DFT results

r²SCAN predicts that Na2Bi2O2SSe [Cmm2, No. 35] (ordered P4mm structure) has a calculated bandgap of 1.3 eV.
GGA-PBEsol gives Sc2Mn2Ga2C [C2/m, No. 12] ((001) in-plane biaxial strain of -1.6%) a mean atomic volume of 14 Å³ per atom.
GGA-PBEsol gives MgSc2HfO6 [R-3, No. 148] a ΔE_f of -3.4 eV atom⁻¹.
r²SCAN gives Hg5S3Se2 [Cm] (+2.4% uniaxial strain along [010]) a longest Hg bond length in the first coordination shell of 2.687 Å and an average Poisson strain of -0.922 %.
LAK predicts that NiPtCuAl3 [Pmm2, No. 25] (under 7.5 GPa) has a D(E) averaged from about 0.2 eV below to about 0.2 eV above E_F of 0.395 states/eV per atom.
GGA-PBEsol predicts that Zr3Fe2Cu [Cmmm, No. 65] has a ΔE_f of -0.2 eV atom⁻¹.
rVV10 predicts that C4H4As8 [P21/c, No. 14] (remark: without LO-TO splitting) has a highest Γ-point phonon frequency of 3025 1/cm.
TASK predicts that Cu2InBS4 [I-4] (remark: doubtful) has a hole conductivity effective mass (directional harmonic mean) of 1.075 m0.
MACE-MPA-0 (machine-learned potential) predicts that La4PbAsTe2 [P2/m] has a minimum optical phonon frequency ω_min at the Γ point (imaginary modes negative) of 53.83 1/cm.
SevenNet-0 (machine-learned potential) predicts that MgTi2C [R3m, No. 160] has a minimum optical phonon frequency ω_min at the Γ point (imaginary modes negative) of 95.46 1/cm.
PET-MAD-S 1.6 (machine-learned potential) gives La2GaTe [P4/mmm, No. 123] a mean atomic volume of 33 Å³ per atom.
r²SCAN predicts that Au3BiSe4 [C2/m, No. 12] has a theoretical density of 9.782 g/cm3, a mean nearest-neighbour (NN) spacing of 2.621 Å, an a of 10.80 Å, a b of 8.057 Å, a c of 4.356 Å and an angle between the a and c axes of the conventional cell of 91.69 °.
PBE0-1/3 gives Mg4VO5 [I4/m, No. 87] (magnetic ordering: UUD) a calculated bandgap of 4.7 eV.
HSE06+D3 predicts that C23H25NO4 [P-1] (at 1 GPa) has an a of 9.248 Å, a b of 10.06 Å, a c of 10.84 Å, a theoretical density of 1.371 g/cm3, a mean nearest-neighbour (NN) spacing of 1.145 Å and a shortest N–neighbor distance in the first coordination shell of 1.026 Å.
GGA-PBEsol predicts that ordered FeCoSi0.25Ge0.75 [P-1, No. 2] has a mean atomic volume of 11 Å³ per atom.
r²SCAN predicts that LiVIrAl [F-43m, No. 216] (with the lattice vectors of LiTaIrAl) has a mean nearest-neighbour (NN) spacing of 2.654 Å and a mean distance between the vanadium site and the 8 closest atoms of 2.654 Å.